DFT results

cubic NbTa<sub>2</sub>Mo [F-43m], with the lattice vectors of NbW<sub>2</sub>Mo / HISS (remark: doubtful) / average Fermi velocity: 7.299 10⁵ m/s
tetragonal WZn<sub>2</sub>Ag [P4/mmm] / AM05 (remark: doubtful) / average Fermi velocity: 7.808 10⁵ m/s
CrB-type zirconium monosilicide, -1.2% [010] uniaxial strain / r2SCAN meta-GGA (remark: doubtful) / average Fermi velocity: 4.775 10⁵ m/s
tetragonal MgAg<sub>2</sub>Sn [P4/mmm] / MS1 (remark: doubtful) / average Fermi velocity: 10.94 10⁵ m/s
hexagonal TaIrGe [P-6m2] / optB88-vdW (remark: doubtful) / average Fermi velocity: 4.561 10⁵ m/s
orthorhombic Hf<sub>2</sub>TaN [Cmmm] / r2SCAN meta-GGA (remark: doubtful) / average Fermi velocity: 4.495 10⁵ m/s
orthorhombic AgAuIn<sub>2</sub> [Amm2] / optB88-vdW (remark: doubtful) / average Fermi velocity: 10.91 10⁵ m/s
tetragonal LaIn<sub>2</sub>Al [P4/mmm] / HSE12s (remark: doubtful) / average Fermi velocity: 5.473 10⁵ m/s
tetragonal AuPd [I4<sub>1</sub>/amd], with the lattice vectors of PtPd / TM (remark: doubtful) / average Fermi velocity: 3.593 10⁵ m/s
cubic La<sub>2</sub>PdCu [Fm-3m] / DFT-LDA (remark: doubtful) / average Fermi velocity: 3.646 10⁵ m/s
L12 Pd<sub>3</sub>Au / optB88-vdW (remark: doubtful) / average Fermi velocity: 2.426 10⁵ m/s
NiAuBi2 [P-3m1] / DFT-LDA (remark: doubtful) / average Fermi velocity: 6.463 10⁵ m/s
monoclinic InAuAs<sub>2</sub> [P2/m] / DFT-LDA (remark: doubtful) / average Fermi velocity: 6.471 10⁵ m/s
MgNbPt2 [P4/mmm] / DFT (PBEsol) (remark: doubtful) / average Fermi velocity: 5.976 10⁵ m/s
hexagonal NiSn [P6<sub>3</sub>/mmc], with the lattice vectors of IrSn / optB88-vdW (remark: doubtful) / average Fermi velocity: 5.141 10⁵ m/s
AgInSn2 [Pmm2] / v2-sregTM / average Fermi velocity: 8.969 10⁵ m/s